Simulation summary

Q: What does PBEsol give for tetragonal SiO2 (space group P4_12_12) (low cristobalite, [110] uniaxial tensile loading, transverse and shear stresses relaxed) (remark: the same calculation in r2SCAN missed its lab check; in r2SCAN an instability sets in before the peak)?
A: The ideal strength in tension (first peak of the true stress vs. strain curve) is 60.9 GPa.

Task: estimate the RPBE result for ZnTe (space group F-43m) (in tension along [100], other stresses relaxed) (remark: the same calculation in r2SCAN missed its lab check; in r2SCAN an instability sets in before the peak).
Answer: ideal strength in tension (first peak of the true stress vs. strain curve) 12.9 GPa

Q: What does PBEsol give for tetragonal TaAl3 (space group I4/mmm) (tI8 D0₂₂, stretched along [101] under uniaxial stress) (remark: the same calculation in r2SCAN missed its lab check)?
A: The ideal strength in tension (first peak of the true stress vs. strain curve) is 19.2 GPa.

Q: What does PBEsol give for cubic LiF (space group Fm-3m) (under uniaxial tension along [110], all other stress components relaxed) (remark: the same calculation in r2SCAN missed its lab check; in r2SCAN an instability sets in before the peak)?
A: The ideal strength in tension (first peak of the true stress vs. strain curve) is 13.0 GPa.